compound; space group; system; functional; a [Å]; lattice parameter b [Å]; c-axis length [Å]; theoretical density [g/cm3]; average distance from each atom to its closest neighbor [Å]; shortest Pd–neighbor distance in the first coordination shell [Å]
CsKPdCl4; Pmmm; -1.5% biaxial strain in the (001) plane; r²SCAN; 4.237; 6.937; 7.793; 3.046; 2.620; 2.319